According to LAK on r2SCAN geometries, an O atom (bonded to 2 In and 1 Ga; 3.24 Å from the defect) at an O vacancy (charge 0; the missing O was bonded to 2 In and 1 Ga; nearest metals Ga at 1.4 Å, In at 2.0 Å, In at 2.0 Å, Ga at 3.1 Å and Zn at 3.1 Å) in amorphous InGaZnO4 with a low mass density of 4.75 g cm⁻³ (remark: such values missed their lab check; a learned potential made the glass) has a quadrupole coupling C_Q of ¹⁷O of 4.86 MHz.